## amorphous HfO<sub>2</sub> surface with an OH density of 6.7 nm⁻², reaction O-H* + HfCp(NMe2)3 → O-Hf(C5H5)(NMe2)2* + HNMe2 (HfCp(NMe2)3 = (cyclopentadienyl)tris(dimethylamido)hafnium) at a full inhibitor layer of methanesulfonic acid (bound by MeSO3H + OH* → CH3SO3* + H2O; 4.2 per nm²), less one molecule per cell,, cell footprint 1.19 nm²
r2SCAN+rVV10 results
remark: not checked against measurements; one patch of a glass that a learned potential made; the reference layer relaxed to a lower form
reaction energy to the fully separated products, referenced to the separated reactants: 0.38 eV

## decomposition of surface-bound CFC(O)O to surface-bound CC(O)O and fluorine adatom on Ir(111)
optB88-vdW//rev-vdW-DF2 results
remark: not checked against measurements
reaction energy at infinite separation of the adsorbed species: -0.02 eV

## the reaction H2* + F* → HF* + H* on Mo(321)
RPBE//rev-vdW-DF2 results
remark: not checked against measurements
reaction energy at infinite separation of the adsorbed species: 0.99 eV

## Rh(111) with 1.0 F/nm² on the terrace, etch step *RhF + *F → RhF2(g) (the Rh is an adatom, and takes F from the terrace), simulation cell with a 0.99 nm² cross-section parallel to the surface
RPBE//r2SCAN+rVV10 results
remark: not checked against measurements; its electronic state is in doubt; r2SCAN+rVV10's magnetism here may be an artefact; the open-shell product is less sure
energy change of reaction through to fully separated products: 1.96 eV
E<sub>des</sub>(product): 2.10 eV

## amorphous Al2O3 with 7.2 OH per nm², reaction O-H* + Ru(C6H6)(chd) → O-Ru(C6H6)(chd·H)* (Ru(C6H6)(chd) = (benzene)(1,3-cyclohexadiene)ruthenium), 1.11 nm² cell
ωB97M-V//r2SCAN+rVV10 results
remark: not checked against measurements; one patch of a glass that a learned potential made; other bonds change too; the slab has a lower form
ΔE<sub>rxn</sub> (separated reactants → adsorbed products): -0.97 eV

## reaction cyclo[C(CH2CH3)CH2CH2CH2CH]* → cyclo[C(CH2CH3)CH2CH2CHCH]* + H* on Ni/Si-terminated NiSi(010) (axes b < a < c)
RPBE//rev-vdW-DF2 results
remark: not checked against measurements
reaction energy at infinite separation of the adsorbed species: 0.40 eV

## reaction SiN* → N* + Si* on Si-terminated MnP-type RhSi(011) (axes b < a < c)
RPBE//rev-vdW-DF2 results
remark: not checked against measurements
reaction energy at infinite separation of the adsorbed species: 0.65 eV

## SiCl<sub>2</sub>N(CH<sub>3</sub>)<sub>2</sub>* ⟶ N(CH<sub>3</sub>)<sub>2</sub>* + SiCl<sub>2</sub>* dissociation on the mixed Ru/Si-terminated (110) facet of RuSi (CsCl type)
RPBE//rev-vdW-DF2 results
remark: not checked against measurements
reaction energy at infinite separation of the adsorbed species: 0.61 eV

## adsorbate-free GaSb(110), reaction Sn (adatom) + Ga (top layer) → Sn (top layer) + Ga (adatom) (an adatom's exchange into the top layer), cell cross-section 1.58 nm² parallel to the surface
rev-vdW-DF2//r2SCAN+rVV10 results
remark: not checked against measurements
ΔE<sub>rxn</sub>: -0.19 eV

## the reaction SiI2* → SiI* + I* on Si-terminated C54-TiSi2(111) precovered with 17.6 Si per nm², 1.36 nm² cell
RPBE//rev-vdW-DF2 results
remark: not checked against measurements; the surface itself rearranges; the layer rearranges into a lower form than its reference; the layer has a lower arrangement that the search missed; the search may have missed a lower arrangement of the layer
reaction energy at infinite separation of the adsorbed species: -0.26 eV

## the reaction CH2NH* → CHNH* + H* on Si-terminated ZrSi2(021) (axes c < a < b)
r2SCAN+rVV10//rev-vdW-DF2 results
remark: not checked against measurements
reaction energy at infinite separation of the adsorbed species: -0.05 eV

## clean Cu(111), reaction HfCp(NMe2)3 → C11H22HfN3* + H* (by C-H scission; HfCp(NMe2)3 = (cyclopentadienyl)tris(dimethylamido)hafnium) at a full inhibitor layer of acetylacetone (enol) (bound by Hacac → C5H7O2* + ½ H2; 2.7 per nm²), cell footprint 1.48 nm²
r2SCAN+rVV10 results
remark: not checked against measurements; a product has no bond to the surface, and might desorb; the inhibitors move aside, over an unknown barrier
ΔE<sub>rxn</sub> (separated reactants → adsorbed products): 0.44 eV

## Si0.5Ge0.5(100)-(2×1), with one F on each dimer atom, etch step F(g) → F (on the site's own Si), with the surface's Si-Si parted (the first reaction of F• near the Si-Ge back bond of (*Ge)(*Si)SiF2; once the site has reacted with 1 F2), at a site where one Si atom starts bonded to F at 1.59, F at 1.59, Si at 2.34, Ge at 2.38 Å, 1.22 nm² cell
r2SCAN+rVV10 results
remark: not checked against measurements; one random arrangement of the alloy
ΔE<sub>rxn</sub> (separated reactants → product): -4.05 eV

## *CH<sub>3</sub>N(CH<sub>3</sub>)CH<sub>2</sub>CN(CH)CH<sub>3</sub> → *CH<sub>3</sub>N(CH<sub>2</sub>)CH<sub>2</sub>CN(CH)CH<sub>3</sub> + *H on the Al/Co-terminated CoAl(110) facet
RPBE//rev-vdW-DF2 results
remark: not checked against measurements
reaction energy at infinite separation of the adsorbed species: -0.18 eV

## the reaction H2* + O* → OH* + H* on Si-terminated tetragonal WSi2(112)
r2SCAN+rVV10//rev-vdW-DF2 results
remark: not checked against measurements; the surface itself rearranges
reaction energy at infinite separation of the adsorbed species: -1.10 eV

## elementary step *Al(acac)Cl2 → *AlCl2 + *acac on RhAl(110) (Al/Rh-terminated), acac: acetylacetonate
rev-vdW-DF2 results
remark: this method puts whole depositions too far uphill
reaction energy at infinite separation of the adsorbed species: 0.72 eV